First-principles data

When Pt$_{Al}^{0}$ in PtPdAgAl (space group P4mm, no. 99) (32 atoms per supercell) is calculated with DFT-PBEsol, the DOS within ~0.4 eV of E$_{F}$ is 0.295 states/eV per atom.
When Li substituting for Al in chalcopyrite CuAlSe2 (space group I-42d) (1 in 8) is calculated with DFT (r2SCAN), the lattice parameter a is 5.568 Å, the lattice parameter c is 11.18 Å, the mean distance between the dopant and its 4 nearest neighbours is 2.468 Å and the change in average atomic volume is 0.229 %.
When N$_{C}^{0}$ in Hf$_{3}$C$_{2}$N (space group P-3m1, no. 164) (54-atom supercell, referenced to the pure elements) is calculated with optB88-vdW (remark: doubtful: it includes the strain energy of another functional's geometry), the E$_{form}$ is -1.91 eV.
When Ba$_{Sr}$ (3-fold site) in Sr$_{5}$Bi$_{3}$ (space group P6$_{3}$/mcm, no. 193) (1-in-20 replacement) is calculated with hybrid DFT (HSE06), the energy of substitution is -0.03 eV.
We ran hybrid DFT (HSE06) on Vac$_{Sr}^{0}$ (site 5 of 5) in Sr$_{14}$CaMg (space group P4/mmm, no. 123) (32 atoms per supercell) and found that its DOS within ~0.4 eV of E$_{F}$ is 1.063 states/eV per atom.
When Vac$_{Pt}^{0}$ in Pt$_{3}$In (space group P6$_{3}$/mmc, no. 194) (24 atoms per supercell) is calculated with TASK, the DOS within ~0.4 eV of E$_{F}$ is 0.641 states/eV per atom.
We ran hybrid DFT (HSE06) on Zn$_{i}^{0}$ in Na$_{2}$CaZn$_{2}$O$_{4}$ (space group C2/m, no. 12) (27 atoms per supercell) and found that its theoretical largest eigenvalue gap in the neighborhood of the Fermi level is 2.421 eV and its theoretical HOMO-LUMO gap is 2.421 eV.
We ran DFT-PBEsol on the (11-20) surface of CrTiHfN3 (space group P3m1) (6.1 Å film) (remark: not the ground state) and found that its work function is 3.53 eV.
When tetragonal perovskite SnTiO3 (space group P4mm) is calculated with hybrid DFT (HSE06), the strong-absorption edge at α = 10 × 10⁴ cm⁻¹ is 3.659 eV, the R(589 nm) is 16.66 %, the refractive index at a wavelength of 589 nm is 2.379, the k at 589 nm is 0.000, the refractive index at a wavelength of 193 nm is 2.579 and the k at 193 nm is 0.939.
When NaLiRu2O6 (space group C2) is calculated with PBEsol+DMFT, the maximum dynamically screened moment of a d shell in the paramagnetic state is 0.381 μ_B, the largest instantaneous d-shell moment m$_{inst}$ is 1.722 μ_B and the quasiparticle mass enhancement factor m*/m$_{b}$ is 1.390.
We ran DFT-PBEsol on the V$_{2}$Se$_{3}$ (0 1 0) surface (space group P2$_{1}$/m, no. 11) (film 8.2 angstroms in thickness) and found that its γ$_{surf}$ is 0.94 J m⁻².
We ran hybrid DFT (HSE06) on Ir$_{Mg}$ in orthorhombic magnesium silicon nitride (1-in-8 replacement) and found that its lattice parameter a is 5.237 Å, its lattice constant b is 6.576 Å, its lattice parameter c is 4.921 Å, its mean distance between the dopant and its 4 nearest neighbours is 2.183 Å and its change in average atomic volume is 0.201 %.
When the Rh$_{3}$Co$_{4}$ (11-20) surface (space group R3m, no. 160) (film 3.9 angstroms in thickness) is calculated with DFT (r2SCAN) (remark: doubtful), the γ$_{surf}$ is 2.37 J m⁻².
When Nb$_{Al}^{0}$ (next to 8 Al and 4 Mo) in TiNbMo$_{2}$Al$_{12}$ (space group I4/mmm, no. 139) (32 atoms per supercell) is calculated with DFT (r2SCAN), the mean radial shift ⟨Δr⟩ of the defect's first neighbours (negative if inward) is 0.032 Å and the largest host-atom relaxation distance is 0.088 Å.
We ran DFT-PBEsol on InAlBP$_{3}$ (space group Imm2, no. 44) and found that its volume is 18.6 Å³ per atom.
When the (10-10) surface of HfCu2Al (space group P63/mmc) (3.6 Å film) is calculated with BEEF-vdW, the DOS within ~0.2 eV of E$_{F}$ is 0.867 states/eV per atom.
When a neutral Cd-on-Zn antisite (site 1 of 3) in Cd5Zn3Se8 (space group Cm) (32-atom cell) is calculated with evGW0@r²SCAN, the theoretical largest eigenvalue gap in the neighborhood of the Fermi level is 1.689 eV and the theoretical HOMO-LUMO gap is 1.689 eV.
We ran vdW-DF2 on the (010) surface of La5Sn2Ge (space group Pbam) (6.3 Å film) and found that its work function is 2.20 eV.
We ran HSEsol on the V$_{2}$W (10-10) surface (space group P-3m1, no. 164) (film 14.7 angstroms in thickness) and found that its DOS within ~0.2 eV of E$_{F}$ is 0.877 states/eV per atom.
We ran rMS-RPBEl on Nb$_{Ta}^{0}$ (site 2 of 2) in Ta$_{2}$NbWSi$_{8}$ (space group P2/m, no. 10) (24 atoms per supercell) and found that its DOS within ~0.4 eV of E$_{F}$ is 0.263 states/eV per atom.
We ran DFT-PBEsol on the CoAl$_{6}$Ge$_{2}$ (10-10) surface (space group P-62m, no. 189) (film 5.7 angstroms in thickness) and found that its theoretical E$_{gap}$ is 0.00 eV.
When Ni$_{Rh}$ (11-fold site) in SrRh$_{6}$Sb$_{3}$As (space group P-6m2, no. 187) (1-in-18 replacement) is calculated with r²SCAN+rVV10, the energy of substitution is 0.82 eV.
We ran DFT (r2SCAN) on the RuSn$_{2}$ (1 0 0) surface (space group I4/mcm, no. 140) (film 15.9 angstroms in thickness) and found that its work function is 4.39 eV.
We ran DFT (r2SCAN) on Ta$_{2}$NbSi$_{2}$ (space group P4/mbm, no. 127) and found that its lattice parameter a is 6.699 Å, its lattice parameter c is 3.506 Å, its crystal density is 10.79 g/cm^3, its mean nearest-neighbour distance is 2.534 Å and its shortest interatomic distance is 2.421 Å.